Calculated properties

According to r2SCAN with the gap of HSE06, with independent particles, half-Heusler ZrRuTe (gap: HSE06, wavelength: 365, period: 100, width: 30, height: 150) has a refractive index n of the film at 365 nm of 4.60 and a film extinction coefficient at 365 nm of 2.77.
According to r2SCAN, with independent particles, Re<sub>3</sub>CoO in P-3m1, no. 164 (gap: HSE06, wavelength: 365, period: 100, width: 30, height: 150) has a refractive index n of the film at 365 nm of 3.93 and a film extinction coefficient at 365 nm of 3.13.
At the r2SCAN, with independent particles level, Ca<sub>4</sub>Y<sub>2</sub>Pb<sub>2</sub>CO in P4/mmm, no. 123 (gap: HSE06, wavelength: 365, period: 100, width: 30, height: 150) shows a refractive index n of the film at 365 nm of 3.07 and a film extinction coefficient at 365 nm of 2.27.
According to r2SCAN with the gap of HSE06, with independent particles, half-Heusler LiCdSb (gap: HSE06, wavelength: 365, period: 100, width: 30, height: 150) has a refractive index n of the film at 365 nm of 3.90 and a film extinction coefficient at 365 nm of 1.86.
At the r2SCAN, with independent particles level, HfIr<sub>3</sub>H in Pm-3m, no. 221 (gap: HSE06, wavelength: 365, period: 100, width: 30, height: 150) shows a refractive index n of the film at 365 nm of 4.53 and a film extinction coefficient at 365 nm of 3.07.
According to r2SCAN with the gap of HSE06, with independent particles, Ba<sub>9</sub>Pb<sub>16</sub>Zr<sub>8</sub>O<sub>25</sub>Se<sub>2</sub>S<sub>14</sub> in I4/mmm, no. 139 (gap: HSE06, wavelength: 365, period: 100, width: 30, height: 150) has a refractive index n of the film at 365 nm of 3.57 and a film extinction coefficient at 365 nm of 2.37.
At the PBEsol, with independent particles level, TiTaRe2 in R-3m (gap: HSE06, wavelength: 365, period: 100, width: 30, height: 150) shows a refractive index n of the film at 365 nm of 4.16 and a film extinction coefficient at 365 nm of 3.33.
According to r2SCAN, with independent particles, Mo2AlGe3 in C2 (gap: HSE06, wavelength: 365, period: 100, width: 30, height: 150) has a refractive index n of the film at 365 nm of 4.05 and a film extinction coefficient at 365 nm of 2.48.
According to r2SCAN with the gap of G₀W₀@r2SCAN, with independent particles, PbSc<sub>2</sub>Te<sub>3</sub>Se in Pnma, no. 62 (gap: G0W0, wavelength: 365, period: 100, width: 30, height: 150) has a refractive index n of the film at 365 nm of 3.77 and a film extinction coefficient at 365 nm of 2.35.
At the r2SCAN with the gap of G₀W₀@r2SCAN, with independent particles level, HfPtSn in F-43m, no. 216 (gap: G0W0, wavelength: 365, period: 100, width: 30, height: 150) shows a refractive index n of the film at 365 nm of 4.20 and a film extinction coefficient at 365 nm of 3.25.
At the r2SCAN+U, with independent particles level, FePd<sub>15</sub>O<sub>16</sub> in Fmmm, no. 69 (gap: HSE06, wavelength: 365, period: 100, width: 30, height: 150) shows a refractive index n of the film at 365 nm of 2.22 and a film extinction coefficient at 365 nm of 1.85.
According to r2SCAN with the gap of VASP's r2SCAN, with independent particles, Bi3Ir8Sb5Se6S2 in R3 (gap: own, wavelength: 365, period: 100, width: 30, height: 150) has a refractive index n of the film at 365 nm of 3.69 and a film extinction coefficient at 365 nm of 2.52.
According to r2SCAN, with independent particles, Ru<sub>3</sub>OsGa<sub>4</sub>Al<sub>4</sub> in C2, no. 5 (gap: own, wavelength: 365, period: 100, width: 30, height: 150) has a refractive index n of the film at 365 nm of 3.47 and a film extinction coefficient at 365 nm of 2.25.
At the r2SCAN+U, with independent particles level, CoTaRe<sub>2</sub>O<sub>5</sub> in Pm, no. 6 (gap: HSE06, wavelength: 365, period: 100, width: 30, height: 150) shows a refractive index n of the film at 365 nm of 2.33 and a film extinction coefficient at 365 nm of 1.81.
According to PBEsol, with independent particles, Hf<sub>4</sub>Ru<sub>7</sub>As<sub>6</sub> in Im-3m, no. 229 (gap: HSE06, wavelength: 365, period: 100, width: 30, height: 150) has a refractive index n of the film at 365 nm of 3.47 and a film extinction coefficient at 365 nm of 3.26.
At the r2SCAN with the gap of G₀W₀@r2SCAN, with independent particles level, SrMgZnSb<sub>2</sub> in P3m1, no. 156 (gap: G0W0, wavelength: 365, period: 100, width: 30, height: 150) shows a refractive index n of the film at 365 nm of 4.28 and a film extinction coefficient at 365 nm of 2.03.